DFT results

crystal & symmetry & method & bulk modulus B$_0$ [GPa] \\
\hline
CoB & Pnma & r²SCAN & 327 \\
Fe3Al3Ge4 & Im-3m & r²SCAN & 99 \\